Calculated properties

- amorphous Ga-Zn oxide (Ga:Zn = 1:1), O atom (bonded to 2 Ga and 1 Zn; 3.07 Å from the defect) at interstitial H (charge -1; as H on metal; nearest metals Zn at 1.6 Å, Ga at 2.2 Å, Ga at 2.4 Å, Ga at 2.9 Å and Ga at 3.0 Å): LAK on r2SCAN geometries (remark: such values missed their lab check; a learned potential made the glass; usually not the lowest form at this charge) electric quadrupole coupling constant C_Q of the O-17 nucleus 5.12 MHz
- bare W(110), reaction [O]* + Mo(CO)6 → [O]Mo(CO)5* + CO at a full inhibitor layer of CF3COOH (bound by CF3COOH → C2OF3* + O* + ½ H2; 3.4 per nm²), less one molecule per cell,, 1.48 nm² cell, gas at 10 Pa: transition-state theory on optB88-vdW//r2SCAN+rVV10 (remark: not checked against measurements; an upper limit; with estimated vibrations) log10 of the net rate per site in s⁻¹ at 150 °C, ignoring competing reactions 3.2, log10 of the net rate per site in s⁻¹ at 250 °C, ignoring competing reactions 3.1, log10 of the net rate per site in s⁻¹ at 350 °C, ignoring competing reactions 3.0
- amorphous InGaZnO4 (cooled at 270 K/ps), O atom (bonded to 1 In and 3 Zn; 2.85 Å from the defect) at interstitial H (charge -1; as a hydroxyl; nearest metals Zn at 2.4 Å, Zn at 2.5 Å, Ga at 2.5 Å, Zn at 2.9 Å and Zn at 3.1 Å): LAK on r2SCAN geometries (remark: such values missed their lab check; a learned potential made the glass; metals trap two of the electrons, and in HSE06 such forms are almost never as stable as charge +1) electric quadrupole coupling constant C_Q of the O-17 nucleus 0.92 MHz
- first intermediate on the aqueous Si–N cleavage pathway for NH₃-assisted water attack on the silicon nitride cluster Si(OH)₃-NH₂, 3 further explicit waters, etchant at 1 mol/L, associative path; at this point: adduct: ωB97M-V/SMD//B3LYP-D4 bond order (Wiberg) of the Si–N linkage to the departing fragment 0.37, central Si atomic charge (IAO) 1.83 e, intrinsic atomic orbital (IAO) charge of the departing nitrogen -0.76 e
- the reaction Al(CH3)2ClI* → Al(CH3)2I* + Cl* on Al-terminated γ-TiAl(110): r2SCAN+rVV10//rev-vdW-DF2 (remark: the same calculation in rev-vdW-DF2 missed its lab check; a lower path, on which other bonds change too, may exist; the slab's lower magnetic state isn't used; a reactant or product has no intact minimum; further bonds break past the saddle) forward barrier Ea,fwd, referenced to the adsorbed reactant 0.92 eV
- rutile TiO2, (101) film strained 25% of the way to the lattice of RhO2, space group P21/c, the ideal rutile cell's axes: r2SCAN+rVV10 (remark: not checked against measurements) cell length a 4.588 Å, unit-cell dimension b 4.556 Å, unit-cell dimension c 2.954 Å, cell volume divided by the number of formula units 30.87 Å³, largest departure of a unit-cell angle from 90° 0.2 °
- a-In-Ga-O (cation ratio In:Ga = 1:2), O atom (bonded to 3 Ga at 1.85 to 1.94 Å), melt-quench model no. 1, without defects: r²SCAN (remark: such values missed their lab check; a learned potential made the glass) electric quadrupole coupling constant C_Q of the O-17 nucleus 6.45 MHz, asymmetry parameter η of the electric field gradient tensor 0.33
- AlB2-type VB2 in P6/mmm: HSE06 (remark: not checked against measurements; this method has a lower state, which isn't used) ρ₀λ product along a (constant mean free path approximation) 8.60 ×10⁻¹⁶ Ω m², ρλ along the c axis at constant λ 6.20 ×10⁻¹⁶ Ω m², orientation-averaged ρ₀λ figure of merit in the constant-mean-free-path approximation 7.62 ×10⁻¹⁶ Ω m²